First-principles data

[r2SCAN+rVV10] ClF3 adsorbed on bare TiN(100), coverage 0.86 per nm², reacted: split into Cl (on Ti) and 3 × F (on Ti), 3 Cl-F bonds opened: min. d(Cl–Ti), adsorbate Cl to surface Ti = 2.29 angstrom, min. d(F–Ti), adsorbate F to surface Ti = 1.79 angstrom